diamond cubic Si [Fd-3m], Al on Si's site next to interstitial C, charge -1, Cs symmetry, local vibrational mode: the 3rd highest of 3, mostly of atoms other than the defect's C / HSE06 at r²SCAN's lattice / harmonic wavenumber for a supercell of 64 lattice sites with single-k-point sampling 546 cm^-1